First-principles data

SnSi₂O₆ (space group C222) by r2SCAN -> calculated band gap 3.76 eV